First-principles data

We ran r²SCAN on InCd2Hf in No. 123 and found that its intensity reflection coefficient at 450 nm is 55 %, its intensity reflection coefficient at 550 nm is 55 %, its intensity reflection coefficient at 633 nm is 56 % and its intensity reflection coefficient at 650 nm is 56 %.

We ran r²SCAN on Mg2PdGa3 in Pmm2 and found that its intensity reflection coefficient at 450 nm is 72 %, its intensity reflection coefficient at 550 nm is 74 %, its intensity reflection coefficient at 633 nm is 73 % and its intensity reflection coefficient at 650 nm is 73 %.

When ZrCu2 in Cmcm is calculated with r²SCAN, the intensity reflection coefficient at 450 nm is 49 %, the intensity reflection coefficient at 550 nm is 55 %, the intensity reflection coefficient at 633 nm is 59 % and the intensity reflection coefficient at 650 nm is 59 %.

When SnZn3Au4Ca2 in No. 115 is calculated with r²SCAN, the intensity reflection coefficient at 450 nm is 71 %, the intensity reflection coefficient at 550 nm is 74 %, the intensity reflection coefficient at 633 nm is 72 % and the intensity reflection coefficient at 650 nm is 72 %.